DFT results

Task: estimate the r²SCAN+rVV10 result for Cr(CO)6/α-cristobalite SiO2(101), single-silanol density 4.9 nm⁻² (molecular adsorption, coverage 0.61 nm⁻²) (remark: this method missed its lab check).
Answer: adsorption energy E_ads (negative = exothermic) -0.55 eV